DFT results

Formula  Space group  Theory  Calculated band gap [eV]
Cd2Sc3InO8  R-3m  HSE  4.01